First-principles data

Q: What does DFT (r2SCAN) give for Hf₄N₃ (#166)?
A: The V/N is 13.2 A^3/atom.

Q: What does r²SCAN+rVV10 give for a film of face-centered cubic Pt(110) on tetragonal LuVO₄(100)?
A: The shortest nearest-neighbor distance across the interface is 2.04 Å and the interface dipole potential is 0.271 eV.